| formula | space group | method | calculated smallest direct gap [eV] |
|---|---|---|---|
| Si<sub>3</sub>ZrO<sub>8</sub> | P-42m | evGW@r²SCAN | 6.932 |